formula & space group & system & functional & remark & result \\
\hline
Ta 4-atom cluster on the bare (001) face of tetragonal W2N (β-Mo2N-type) & - & minimum-energy configuration found, non-reacted with the surface & DFT (PBEsol) & the same calculation in r2SCAN+rVV10 missed its lab check; rests on an intact structure that is metastable against reacting with the surface; the surface is metastable, as it has a lower form & cluster binding energy per atom vs. separated adatoms on the surface (positive = bound) 0.74 eV; reaction energy for cluster(N) → cluster(N−1) + isolated adatom, all adsorbed 1.49 eV; E_f/atom, referenced to the bulk metal 0.86 eV; E_bind per atom, free-atom reference (positive = stable) 8.07 eV; binding energy relative to separate adsorbed clusters of 2 and 2 atoms (positive if bound) 1.96 eV \\
amorphous Ga-Zn oxide (Ga:Zn = 1:1) & - & O atom (bonded to 2 Ga and 1 Zn; 3.81 Å from the defect) at interstitial H (charge -1; as H on metal; nearest metals Zn at 1.6 Å, Zn at 1.9 Å, Ga at 2.2 Å, Ga at 3.0 Å and Ga at 3.1 Å) & r2SCAN meta-GGA & not checked against measurements; a learned potential made the glass; usually not the lowest form at this charge; without the cell's charged background, about 0.2 eV higher per unit of positive charge; with the core hole its sign may differ & initial-state contribution to the O 1s binding energy shift from the average over O atoms in the defect-free film 0.05 eV; O 1s binding energy shift in the initial-state approximation, relative to the same atom without the defect -0.05 eV \\
monoclinic HfO2 & - & Na interstitial migration, path: the lowest for long-range travel within one plane, charge +1 & DFT (PBEsol) & not checked against measurements & activation barrier for hopping 2.55 eV \\
C & Fd-3m & Ba on C's site, neutral & HSE06 (partly with r2SCAN force constants) + T-matrix and Boltzmann transport & the same calculation in r2SCAN missed its lab check; from a small supercell, whose images affect the defect strongly & defect concentration at which κ_latt(300 K) is 10% below its defect-free value 7.7e+17 per cm³; defect concentration at which κ_latt(300 K) is 50% below its defect-free value 1.1e+19 per cm³ \\
amorphous Hf2Si2O5N2 & - & reaction Hf-O + H2O → Hf-OH + H-O of one molecule with one Hf-O bond, at one 2.36 Å bond picked as typical, with the attacked Hf bonded to 6 O and 1 N, and the leaving O to 3 Hf at angles of 91° and 124° to the bond & PBE0-D3(BJ) on r2SCAN+rVV10 geometries & the same calculation in r2SCAN+rVV10 missed its lab check on reaction energies; a learned potential made the glass; other bonds change too; the search is unsure in glasses with a metal & Δ_rE relative to the infinitely separated molecule and glass, negative if exoergic 0.79 eV \\
reaction N2H4* → 2 NH2* on Mo(110) precovered with 1.1 PhEt per nm² & - & 1.75 nm² cell, PhEt: ethylbenzene & optB88-vdW//rev-vdW-DF2 & the same calculation in rev-vdW-DF2 missed its lab check on clean surfaces' barriers; any barrier to entering the layer is left out & apparent activation energy relative to the gas-phase reactant -1.27 eV \\
Al(CH3)F2/RuAl(100) (Al-terminated) & - & - & rev-vdW-DF2 & this method missed its lab check & surface binding energy of the adsorbate, E_b (negative if bound) -2.42 eV; ΔE_form (ref. Al(s), CH4(g), HF(g), H2(g)) -4.48 eV \\
zinc blende InP & - & (V_{In}–V_{P}) defect complex, charge -2, atom: P with 3 In at 2.52 to 2.53 Å, 2.2 Å from the defect & PBEsol ΔSCF on r2SCAN geometries & such values missed their lab check, which had only other elements; one k-point can split like atoms by about 0.3 eV & change in phosphorus 2p binding energy from its perfect-crystal value -0.99 eV \\